Computed values

Formula, Space group, Theory, Result
Cr2CsF11Sr2, "I4/mmm, no. 139", r²SCAN+U, per-atom electron population of the occupied Cs(5p) states 6.0; normalized first moment of the occupied Cs 5p projected density of states about the VBM -5.76 eV; per-atom electron population of the occupied Cr(3d) states 3.9; normalized first moment of the occupied Cr 3d projected density of states about the VBM -1.98 eV; per-atom electron population of the occupied F(2p) states 5.7; normalized first moment of the occupied F 2p projected density of states about the VBM -3.53 eV
Br6RbSe2, "C2/c, no. 15", r²SCAN+rVV10, mean Bader basin volume V_Bader of Rb 28.8 Å3; mean Bader basin volume V_Bader of Se 25.2 Å3; mean Bader basin volume V_Bader of Br 37.7 Å3
In2Sr4Zn, "R-3m, no. 166", DFT (r2SCAN), zinc electric field gradient (V_zz) 0.57 ×10²¹ V/m²; Zn quadrupolar asymmetry parameter η_Q 0.00; magnitude of C_Q(Zn) 1.69 MHz; highest Zn NQR frequency 0.507 MHz; indium electric field gradient (V_zz) 0.33 ×10²¹ V/m²; In quadrupolar asymmetry parameter η_Q 0.00
Sm2AlGe6, C2/m, DFT (r2SCAN), C44 55.7 GPa; C55 50.3 GPa; C66 49.4 GPa; C15 3.5 GPa; C25 -2.1 GPa; C35 0.5 GPa
Ba2GeS4, "P21/m, no. 11", r²SCAN+rVV10, germanium electric field gradient (V_zz) 1.57 ×10²¹ V/m²; Ge quadrupolar asymmetry parameter η_Q 0.73; magnitude of C_Q(Ge) 7.46 MHz; highest Ge NQR frequency 1.19 MHz
Fe2RbS3, "Cmcm, no. 63", DFT (r2SCAN), mean-field estimate of the ordering temperature 1900 K; paramagnetic Curie temperature θ_p -1530 K; bandwidth of the spin-wave dispersion 283 meV; spin-wave velocity v_sw (maximum) 95 km/s
BiSc6Se5, "C2/m, no. 12", DFT (r2SCAN), density of states at the Fermi level 0.54 per eV per atom
BaPtZn2, R-3m, DFT (r2SCAN), L* 77; CIELAB red-green coordinate a* 1; CIE b* 5; CIELAB chroma 5